amorphous HfO2 with 6.7 OH per nm², reaction Hf(NMe2)4 → HfC8H24N4(H)* (in which the surface's O-H bond parts, with what it took from the surface in brackets; Hf(NMe2)4 = tetrakis(dimethylamido)hafnium) at a full inhibitor layer of butanoic acid (bound by nPrCOOH + OH* → C4H7O2* + H2O; 5.0 per nm²), less one molecule per cell,, 1.19 nm² cell | r2SCAN+rVV10 (remark: one patch of a glass that a learned potential made) | QTAIM charge of the reacting O atom at the transition state -1.33 e | QTAIM charge of the reacting H atom at the transition state 0.56 e | QTAIM charge of the reacting N atom at the transition state -1.18 e
bare TiN(100), reaction MoO2Cl2 → MoO2Cl* + Cl* at a full inhibitor layer of octylphosphonic acid (bound by OctPO3H2 → PC8H18O3* + ½ H2; 5.0 per nm²), less one molecule per cell,, 1.78 nm² cell, gas at 10 Pa | transition-state theory on optB88-vdW//r2SCAN+rVV10 (remark: not checked against measurements; its electronic state is in doubt; no saddle was found; the product can fall back, so it assumes a further step that takes 1 s; the products lie above the transition state; with estimated vibrations) | common logarithm of the net per-site reaction rate in s⁻¹ at 250 °C, competition from other reactions ignored -15.5 | common logarithm of the net per-site reaction rate in s⁻¹ at 400 °C, competition from other reactions ignored -15.3 | common logarithm of the net per-site reaction rate in s⁻¹ at 550 °C, competition from other reactions ignored -15.0
bare (0001) face of ruthenium, reaction [C2H3O2]* + Ru(acac)3 → acac* + [C2H3O2]Ru(acac)2* (Ru(acac)3 = tris(acetylacetonato)ruthenium) at a full inhibitor layer of acetic acid (bound by AcOH → C2H3O2* + ½ H2; 7.6 per nm²), 1.57 nm² cell, gas at 10 Pa | transition-state theory on r2SCAN+rVV10 (remark: not checked against measurements; a structure isn't fully relaxed; a surface atom is drawn up, over an unknown barrier; from a constrained structure, not a true saddle; with estimated vibrations) | log10(ν / s⁻¹) of the reaction out of the adsorbed state at 250 °C 8.6 | log10 of the rate constant from the adsorbed state in s⁻¹ at 250 °C -47.1
bare (111) face of copper, reaction [C8H20NSi]* + Ru(EtCp)2 → EtCp* + [C8H20NSi]Ru(EtCp)* (Ru(EtCp)2 = bis(ethylcyclopentadienyl)ruthenium) at a full inhibitor layer of butyl(dimethylamino)dimethylsilane (bound by SiMe2(nBu)(NMe2) → SiC8H20N* + ½ H2; 1.3 per nm²), 1.48 nm² cell, gas at 10 Pa | transition-state theory on optB88-vdW//r2SCAN+rVV10 (remark: not checked against measurements; an unconfirmed saddle; the product can fall back, so it assumes a further step that takes 1 s; with estimated vibrations) | common logarithm of the net per-site reaction rate in s⁻¹ at 150 °C, competition from other reactions ignored -30.9 | common logarithm of the net per-site reaction rate in s⁻¹ at 250 °C, competition from other reactions ignored -27.4 | common logarithm of the net per-site reaction rate in s⁻¹ at 350 °C, competition from other reactions ignored -25.1
amorphous SiO2 with 4.1 OH/nm², reaction O-H* + RuCpEt(CO)2 → O-Ru(C5H5)(CO)2* + C2H6 (RuCpEt(CO)2 = dicarbonyl(cyclopentadienyl)(ethyl)ruthenium) at a full inhibitor layer of bis(dimethylamino)dimethylsilane (bound by SiMe2(NMe2)2 + H* → SiC4H12N* + C2H7N; 2.1 per nm²), 1.45 nm² cell | ωB97M-V//r2SCAN+rVV10 (remark: not checked against measurements; a structure isn't fully relaxed; from a constrained structure, not a true saddle; one patch of a glass that a learned potential made; the slab has a lower form) | ΔETS (vs. separated reactants) 2.85 eV | transition-state energy relative to the adsorbed state 3.68 eV | ETS(inhibited) − ETS(uninhibited), each at its best site 2.79 eV
bare (110) face of tungsten, reaction MoCl5 → MoCl4* + Cl* at a full inhibitor layer of C6H6 (bound by C6H6 → C6H5* + ½ H2; 2.7 per nm²), 1.48 nm² cell, gas at 10 Pa | transition-state theory on optB88-vdW//r2SCAN+rVV10 (remark: not checked against measurements; each molecule is taken to wait as the bound ion; from a constrained structure, not a true saddle; the adsorbed precursor is ionized, so this holds only at about one per cell; the inhibitors move aside, over an unknown barrier; the rate leaves out the wait in a deeper state, so may be far too fast; the top may be a constrained point on the way into the layer; the top may be too high; with estimated vibrations) | log10 of the rate constant from the adsorbed state in s⁻¹ at 400 °C -1.2 | log10 of the gross forward rate per site in s⁻¹ at 400 °C, not corrected for the reverse reaction -2.4
amorphous Si3N4 with 4.3 NH2 and 4.3 NH per nm², reaction [C2H5S2]* + Ru(tmm)(CO)3 → [C2H5S2]Ru(tmm)(CO)2* + CO (Ru(tmm)(CO)3 = tricarbonyl(trimethylenemethane)ruthenium) at a full inhibitor layer of 1,2-ethanedithiol (bound by ethanedithiol + NH2* → C2H5S2* + NH3; 3.4 per nm²), less one molecule per cell,, 1.16 nm² cell | HSE06-D3(BJ)//r2SCAN+rVV10 (remark: not checked against measurements; an unconfirmed saddle; its edge-sharing tetrahedra may be unusually reactive; one patch of a glass that a learned potential made; the reference layer relaxed to a lower form; the slab has a lower form) | ΔETS (vs. separated reactants) 1.14 eV